Simulation summary

PBE0-D3(BJ) predicts that the gas-phase reaction In(NEt2)3 → InH(NEt2)2 + EtN=CHMe (remark: not checked against measurements) has an enthalpy of activation at 298 K (one step) of 140.2 kJ mol⁻¹ and a single-step entropy of activation, ΔS‡, at 298 K and 1 bar of -11 J/(mol K).
PW6B95-D3(BJ)//ωB97X-D3(BJ) predicts that the bimolecular oxidative-addition reaction between CuCl(g) and H2O(g) producing CuH(OH)Cl(g) (remark: the same calculation in ωB97M-V missed its lab check on activation energies) has an enthalpy of activation at 298 K (triplet pathway, from separated reactants) of 277.4 kJ mol⁻¹.
r²SCAN-D4//PBE0-D3(BJ) gives the gas-phase reaction AsH2(NCO) → AsH + HNCO (remark: not checked against measurements; the products need a change of spin) an enthalpy of activation at 298 K (one step) of 200.4 kJ mol⁻¹.
rev-vdW-DF2//PBE0-D3(BJ) gives the gas-phase reaction Co(EtCp)2 → Co + [CH3][CH2][C]1[CH][CH][CH][CH]1[CH]1[CH][CH][CH][C]1[CH2][CH3] (remark: the same calculation in ωB97M-V missed its lab check on main-group barriers; the saddle lies below the separated products; a ground state's spin is unsure; a bond opens before this saddle, over an unknown barrier; the products need a change of spin) an activation enthalpy at 298 K (one step) of 252.5 kJ mol⁻¹.
ωB97M-V//PBE0-D3(BJ) gives the gas-phase reaction Mo(OiPr)6 → Mo(OH)(OiPr)5 + propene (remark: not checked against measurements) an enthalpy of activation at 298 K (one step) of 222.4 kJ mol⁻¹, a one-step free-energy barrier, ΔG‡, at T = 298 K and p = 1 bar of 221 kJ mol⁻¹, a one-step free-energy barrier, ΔG‡, at T = 500 K and p = 1 bar of 220 kJ mol⁻¹ and a one-step free-energy barrier, ΔG‡, at T = 700 K and p = 1 bar of 219 kJ mol⁻¹.
ωB97M-V//ωB97X-D3(BJ) gives the gas-phase oxygen transfer Ru(tmm)(CO)2 + N2O → RuO(tmm)(CO)2 + N2 (tmm: trimethylenemethane) (remark: this method missed its lab check on activation energies) an enthalpy of activation at 298 K (triplet pathway, from separated reactants) of 173.9 kJ mol⁻¹.
ωB97M-V//ωB97X-D3(BJ) predicts that the gas-phase ligand exchange SiH(CH3)3 + SiH2Cl2 → SiHCl(CH3)2 + SiH2ClCH3 (remark: not checked against measurements) has a singlet TS enthalpy relative to isolated reactants (T = 298 K) of 217.9 kJ mol⁻¹.
PBE0-D3(BJ)//ωB97X-D3(BJ) predicts that the gas-phase reaction HfCpCl3 + cyclo[NHSiH2NHSiH2] → Hf(NHSiH2NHSiH2(cyclo[CHCHCHCHCH]))Cl3 (second reactant: a molecular model of a silazane ring of two Si; surface modeled: silicon nitride) (remark: not checked against measurements; another of the model's groups binds in the highest saddle, which may lie too low; a structure keeps a stray imaginary mode) has a singlet TS enthalpy relative to isolated reactants (T = 298 K) of 65.1 kJ mol⁻¹.